DFT results

K4Np3PuS8 (space group R-3m)
functional: HSE06
computed band gap: 1.40 eV

Li6Si2O7 (space group P-421m)
functional: r2SCAN
bulk modulus: 88 GPa

WPd₄Cu (space group Pmmm)
functional: r2SCAN
permittivity at 633 nm (ε1): -4.3
permittivity at 633 nm (ε2): 30

ScNiRhSn (space group F4̄3m)
functional: HSE06
computed band gap: 0.00 eV

PaPuP₂ (space group R3̄m)
functional: r2SCAN
field gradient Vzz (P): 0.00 ×10²¹ V/m²

La6RhIn2 (space group P-62m)
functional: r2SCAN
mean Bader basin volume (La): 29.5 Å³
mean Bader basin volume (Rh): 30.1 Å³
mean Bader basin volume (In): 40.4 Å³

NiPdGa (space group Pnma)
functional: r2SCAN
states at the Fermi level: 0.51 per eV per atom

RaReO₄ (space group I4₁/a)
functional: r2SCAN
electrons per atom (filled shells, Re 5d): 4.1
band centre from the valence band top (filled shells, Re 5d): -6.66 eV
electrons per atom (filled shells, O 2p): 4.9
band centre from the valence band top (filled shells, O 2p): -5.11 eV